DFT results

## Pt(110)/CdBr$_2$(0001) [4H polytype] interface
r2SCAN+rVV10 results
remark: this method failed a lab check: work of separation
work of separation: 0.571 J/m^2

## PtS$_2$(0001)/tetragonal HfO$_2$(101) interface
r2SCAN+rVV10 results
work of separation: 0.704 J/m^2
minimum atom–atom distance between film and substrate: 2.84 angstrom
interfacial dipole: -0.552 eV